Simulation summary

PBE+D3 run on trigonal rubidium iron molybdenum oxide (RbFeMo2O8) [P-3m1, trigonal] (remark: D3 may have made this false; in its own antiferromagnetic order) finished: net spin moment = 0.0 Bohr magnetons per atom
PBE run on Nd3Ni13B2 [P6/mmm] (remark: in its own antiferromagnetic order; 4f moments left out) finished: net spin moment = 0.0 Bohr magnetons per atom; vs experiment: Nd3Ni13B2 (phase not stated): saturation moment per atom 0.381 μB (4.2 K, at 9 T)
LAK run on FeLaO3 perovskite [Pnma, orthorhombic] (remark: in its own antiferromagnetic order) finished: net spin moment = 0.0 Bohr magnetons per atom; vs experiment: saturation moment per atom 0.0088 μB (orthorhombic perovskite, single crystal, in a saturating field, weak ferromagnetic moment of canted antiferromagnet, bulk)
LDA run on half-Heusler SnIrMn (remark: in its own antiferromagnetic order) finished: net spin moment = 0.0 Bohr magnetons per atom
optB86b-vdW run on GdScS3 [Pnma] (remark: in its own antiferromagnetic order) finished: net spin moment = 0.0 Bohr magnetons per atom
r2SCAN0 run on orthorhombic europium indium phosphide (Eu3In2P4) [Pnnm, orthorhombic] finished: net spin moment = 2.3 Bohr magnetons per atom
PBE+U run on B1 MnO (remark: in its own antiferromagnetic order) finished: net spin moment = 0.0 Bohr magnetons per atom
HSEsol run on calcite-type FeBO3 (remark: in its own antiferromagnetic order) finished: net spin moment = 0.0 Bohr magnetons per atom